First-principles data

At the GGA-PBEsol level, a neutral cesium vacancy (V_Cs) in rhombohedral InCsBr3 (R-3) (30-atom cell, from the pure elements) shows a formation energy of 3.45 eV.

According to r2SCAN+SOC, neutral antisite lanthanum on the rhodium sublattice (La_Rh) in hexagonal RhLa2Si3 (P6/mmm) (24-atom cell, from the pure elements) (remark: doubtful: it includes the strain energy of another functional's geometry) has a formation energy of 3.64 eV.

According to mBEEF, a neutral interstitial oxygen atom (O_i) in tetragonal GaZn3Sr (I4mm) (25-atom cell, from the pure elements) (remark: doubtful: it includes the strain energy of another functional's geometry) has a formation energy of -3.06 eV.

According to PET-OMat-S (machine-learned potential), neutral antisite aluminum on the sulfur sublattice (Al_S) (2-fold site) in tetragonal Al2S3 (I41md) (40-atom cell, S-rich) has a formation energy of 6.87 eV.

According to MACE-MPA-0 (machine-learned potential), a neutral titanium vacancy (V_Ti) (site 3 of 3) in orthorhombic GaTi3C (Cmmm) (30-atom cell, from the pure elements) has a formation energy of 2.71 eV.

At the r²SCAN level, a neutral aluminum vacancy (V_Al) (site 5 of 6) in monoclinic Al6GaScN8 (Pm) (32-atom cell, from the pure elements) shows a formation energy of 9.31 eV.

According to HSE, neutral antisite gallium on the scandium sublattice (Ga_Sc) in rhombohedral ordered Sc0.5Ga0.5N (R-3m) (28-atom cell, from the pure elements) (remark: doubtful: it includes the strain energy of another functional's geometry) has a formation energy of 3.98 eV.

At the r2SCAN+rVV10 level, a neutral nickel vacancy (V_Ni) in tetragonal Cu2NiSi (I-4m2) (32-atom cell, from the pure elements) shows a formation energy of 1.17 eV.

According to LDA, neutral antisite arsenic on the phosphorus sublattice (As_P) (site 3 of 4) in triclinic Al7GaP4As4 (P1) (32-atom cell, from the pure elements) (remark: doubtful: it includes the strain energy of another functional's geometry) has a formation energy of 0.22 eV.

At the rVV10 level, a neutral sulfur vacancy (V_S) (site 1 of 4) in orthorhombic MoNb2TaS8 (Pmm2) (24-atom cell, from the pure elements) shows a formation energy of 3.05 eV.

At the GGA-PBEsol level, a neutral gold vacancy (V_Au) (next to 6 Au, 2 Ga and 6 Mg) in monoclinic GaAu6Mg5 (C2/m) (24-atom cell, from the pure elements) (remark: doubtful) shows a formation energy of 0.88 eV.

According to r²SCAN, a neutral lanthanum vacancy (V_La) in tetragonal Cu4Rh2La (I4/mmm) (28-atom cell, from the pure elements) has a formation energy of 3.35 eV.

At the r²SCAN level, a neutral interstitial hydrogen atom (H_i) in hexagonal InAuMg (P-62m) (27-atom cell, from the pure elements) shows a formation energy of 0.66 eV.

According to GGA-PBEsol, a neutral zinc vacancy (V_Zn) (14-fold site) in monoclinic Zn10Co2Y (C2/m) (26-atom cell, from the pure elements) (remark: doubtful: it relaxed to a cell whose proportions differ from the given one's by over 8%) has a formation energy of 1.31 eV.

At the PET-OMat-S (machine-learned potential) level, a neutral palladium vacancy (V_Pd) (site 1 of 2) in hexagonal Ni12Pd2Ge7 (P-6) (42-atom cell, from the pure elements) shows a formation energy of 1.13 eV.

According to HSE, a neutral Pt vacancy (4-fold site) in LaPt6Ge3Si (P-6m2) (33-atom cell, from the pure elements) (remark: doubtful: it includes the strain energy of another functional's geometry) has a formation energy of 1.46 eV.

At the LDA level, a neutral tin interstitial (Sn_i) in rhombohedral Sn2NaKCl6 (R3) (30-atom cell, from the pure elements) (remark: doubtful: it includes the strain energy of another functional's geometry) shows a formation energy of 1.21 eV.

At the GGA-PBEsol level, a neutral tin vacancy (V_Sn) (4-fold site) in monoclinic SnSi3C (Cm) (30-atom cell, from the pure elements) shows a formation energy of -0.69 eV.

According to r²SCAN, a neutral Se vacancy in Tl2SeCl2Br4 (I4/m) (36-atom cell, from the pure elements) (remark: doubtful: it includes the strain energy of another functional's geometry) has a formation energy of 3.67 eV.

According to r2SCAN+SOC, a neutral Cu vacancy (site 4 of 5) in LaCu10In (Pmmm) (24-atom cell, from the pure elements) has a formation energy of 0.54 eV.

At the GGA-PBEsol level, a neutral platinum vacancy (V_Pt) in triclinic Ag4Au3Pt (P-1) (32-atom cell, from the pure elements) shows a formation energy of 1.23 eV.

At the WC level, neutral antisite zinc on the molybdenum sublattice (Zn_Mo) in tetragonal ZnPd6Mo (P4/mmm) (32-atom cell, from the pure elements) (remark: doubtful: it includes the strain energy of another functional's geometry) shows a formation energy of -1.15 eV.

At the HSE level, neutral antisite scandium on the yttrium sublattice (Sc_Y) (site 2 of 2) in monoclinic AlSc2Y3N6 (C2/m) (36-atom cell, from the pure elements) (remark: doubtful: it includes the strain energy of another functional's geometry) shows a formation energy of -0.56 eV.

According to HSE, a neutral magnesium vacancy (V_Mg) (site 2 of 3) in orthorhombic Ga3Zr2Mg3 (Pmmm) (32-atom cell, from the pure elements) (remark: doubtful: it includes the strain energy of another functional's geometry) has a formation energy of 1.29 eV.